Computed values

## silicon (001) with a three-layer germanium overlayer and a clean (2×1) surface, reaction AsH3(g) → AsH2* + H* (dissociative adsorption) at the two atoms of one dimer (bare Ge and bare Ge), surface supercell of 2.36 nm²
transition-state theory on rev-vdW-DF2//r²SCAN+rVV10 results
remark: r2SCAN+rVV10 missed its lab check on barriers
log k (base 10, s⁻¹) referenced to the adsorbed state, T = 800 °C: 9.0
log k (base 10, s⁻¹) referenced to the adsorbed state, T = 1000 °C: 9.5

## decomposition of adsorbed RuCl2(CO)2 to adsorbed RuCl2(CO) and adsorbed CO on Ru(0001) with 5.9 preadsorbed N atoms per nm², slab cell with a surface area of 1.02 nm²
RPBE//rev-vdW-DF2 results
remark: the layer rearranges into a higher form than its reference, and a lower one may exist; the barrier may be too high, as the path starts above the reactants' lowest state; the saddle has no imaginary mode on a rigid slab
reverse activation barrier from the separately adsorbed products: 1.36 eV

## 4H-SiC [P63mc], Ni on C's site, 4H polytype, quasi-cubic (k) C site, neutral, averaged over directions
r²SCAN + T-matrix and Boltzmann transport results
remark: this method missed its lab check; rough, as it's largely extrapolated to long waves
lattice thermal conductivity at room temperature for a defect concentration of 1 × 10²¹ cm⁻³: 39.1 W/m·K

## gaseous tBu-dad⁺, doublet, cation of: 1,4-di-tert-butyl-1,4-diazabutadiene
ωB97X-D3(BJ) results
remark: the ion is at best metastable
shortest carbon–hydrogen bond length: 1.098 Å
max. C-H bond distance: 1.106 Å
minimum bond length d_min(C–C): 1.507 Å
longest C–C bond distance: 1.545 Å
shortest carbon–nitrogen bond length: 1.239 Å
max. C-N bond distance: 1.475 Å

## β-Si3N4(0001) with 6.0 × 10¹⁴ NH2/cm² and 6.0 × 10¹⁴ NH/cm², etch step (*N)2GeF2 + HF(g) + H2O(g) → (*N)GeF3···*NH + H2O(g) (HF adding across the Ge-N back bond, with H2O as the proton's relay; once the site has reacted with 1 HF; Ge in place of the reacting Si atom; the site also has a dative bond to *NH2), in-plane cell area of 1.50 nm²
HSE06-D3(BJ)//r²SCAN+rVV10 results
remark: not checked against measurements; a lower adsorbed state, with the proton already passed, may exist
co-adsorption energy of the two reactant molecules (negative if bound): -1.20 eV

## antipolar orthorhombic Pbca HfO2 with an aluminum cation fraction of 6.25% and a compensating oxygen-vacancy concentration of 1.56% of O sites, epitaxially strained to the (111) plane of the polar phase at +2% biaxial strain, in its own lowest-energy orientation, single Hf30Al2O63 SQS
r²SCAN+rVV10 results
effective coordination number of Al: 5.1
average length of bonds to Al: 1.931 Å
effective coordination number of Hf: 6.6
average length of bonds to Hf: 2.138 Å
effective coordination number of O: 3.3
average length of bonds to O: 2.122 Å

## t-ZrO2:Mg (P42/nmc) with 3.12% Mg on the cation sublattice and 1.56% charge-compensating V_O on the O sublattice, epitaxially strained to the (111) plane of the polar phase at -1% biaxial strain, in its own lowest-energy orientation, single Zr31MgO63 SQS
r²SCAN results
remark: the same calculation in r2SCAN+rVV10 missed its lab check
energy referenced to the polar Pca21 film: 16.6 meV per formula unit

## MoP [P-6m2], free-standing 0.84 nm thick (10-10) film, 6 atomic layers, unlike faces with the top one P-terminated, with 9.7 H atoms/nm² adsorbed in an ordered layer on the top face, 300 K, current along [1-210]
PBEsol on rescaled r²SCAN geometries results
remark: not checked against measurements
G_ball/W: 6.91 G₀/nm
ballistic conductance per unit area: 0.641 ×10¹⁵ S/m²
ratio of ballistic conductance per cross-sectional area to that of the bulk: 1.02
electrical conductivity normalized to the bulk value for the same constant relaxation time: 0.605
ballistic conductance normalised by that of the bare film for the same transport direction: 0.869

## a-Al2O3 with an OH site density of 7.2 sites/nm², reaction C6H6O3P* + H* → PhPO3H2 at a full inhibitor layer of phenylphosphonic acid (bound by PhPO3H2 + OH* → PC6H6O3* + H2O; 3.6 per nm²), supercell area of 1.11 nm²
transition-state theory on HSE06-D3(BJ)//r²SCAN+rVV10 results
remark: r2SCAN+rVV10 missed its lab check on layers' densities and losses; one patch of a glass that a learned potential made; other bonds change too; the loss may only thin the layer; the saddle may be that of another motion; the slab has a lower form; with estimated vibrations
lg(r_net / s⁻¹) per site, competing pathways excluded, T = 150 °C: -32.9
lg(r_net / s⁻¹) per site, competing pathways excluded, T = 250 °C: -23.1
lg(r_net / s⁻¹) per site, competing pathways excluded, T = 350 °C: -16.5
lg(r_net / s⁻¹) per site, competing pathways excluded, T = 450 °C: -11.7

## an adlayer of NH3 on Ni/Si-terminated NiSi(010) (axes b < a < c), 1.16 nm² cell
rev-vdW-DF2 results
remark: not checked against measurements
mean adsorption energy per adsorbate at 0.9 per nm² (negative values mean binding): -1.11 eV
mean adsorption energy per adsorbate at 3.5 per nm² (negative values mean binding): -0.93 eV
mean adsorption energy per adsorbate at 5.2 per nm² (negative values mean binding): -0.72 eV
mean adsorption energy per adsorbate at 6.9 per nm² (negative values mean binding): -0.60 eV

## heavily cadmium-doped GaAs (F-43m, 1.4×10²¹ dopant atoms/cm³ on 6.25% of the gallium sites), regularly spaced neutral dopants, constrained to the pristine r2SCAN cell, no SO coupling
TASK on r²SCAN geometries results
remark: the same calculation in HSE06 missed its lab check
ΔEBM (pristine host, rigid-band model, equal hole density): 0.637 eV
optical mass m_opt of the pristine host in the rigid-band approximation (RBA) at equivalent hole doping: 0.425 m_e
unscreened plasma energy of the undoped host in the rigid-band approximation at the same hole concentration: 2.11 eV

## zinc- and silicon-codoped wurtzite AlN, with 16.7% and 16.7% of cation sites occupied, respectively, (0001) film, -1% biaxial strain, one Al32Zn8Si8N48 SQS, single-domain
PBEsol results
remark: not checked against measurements
elastic stiffness C11: 377 GPa
elastic stiffness C12: 147 GPa
elastic stiffness C13: 108 GPa
elastic stiffness C33: 388 GPa
elastic stiffness C44: 97 GPa

## wurtzite Al0.75Sc0.25N with Hf on 6.25% of the cation sites and compensating vacancies on 2.08% of the cation sites, (0001) film at -1% biaxial strain, one quasi-random Al32Sc12Hf3N48 cell
HSE06 on r²SCAN+rVV10 geometries results
remark: this method missed its lab check
theoretical energy band gap (counting any defect levels): 3.68 eV

## p(2×2)-reconstructed clean Ge(100) with buckled dimers, recoil ejection of Ge from the surface, primary knock-on atom: outermost Ge with 3 Ge–Ge bonds to the surface, 6.674 eV along the outward normal, 1.28 nm² simulation cell, 0 K, one trajectory
r²SCAN molecular dynamics results
displacement of Ge along the outward surface normal after 144.48 fs: 3.57 Å
displacement of Ge along the outward surface normal after 177.44 fs: 4.01 Å
displacement of Ge along the outward surface normal after 224.69 fs: 4.55 Å

## ZrN [Fm-3m], unsupported (100) film with a thickness of 1.15 nm, made, 5-atomic-layer-thick film
r²SCAN results
remark: not checked against measurements
energy per atom relative to the bulk crystal at 0 K: 0.203 eV atom⁻¹
excess energy per unit nominal surface area at 0 K: 1.55 J/m2

## amorphous mixed oxide of indium, gallium and zinc in the atomic proportions 1:3:6, O atom (neighbours Ga at 1.84 Å (which has 4 O), Zn at 1.88 Å (3 O), Zn at 1.97 Å (5 O); 2.45 Å from the defect) at interstitial H (charge 0; as H on metal; nearest metals Zn at 1.7 Å, Zn at 1.7 Å, Ga at 2.8 Å, Zn at 2.8 Å and Zn at 3.1 Å)
HSE06 on r²SCAN geometries results
remark: a learned potential made the glass; the structure isn't a minimum in HSE06; this form is never the stable one in HSE06
contact hyperfine parameter for O-17: -21.2 MHz
smallest-magnitude principal value of the ¹⁷O hyperfine tensor: 1.0 MHz
¹⁷O hyperfine tensor eigenvalue of second-largest magnitude: 1.4 MHz
principal value of A(¹⁷O) with the largest magnitude: -66.0 MHz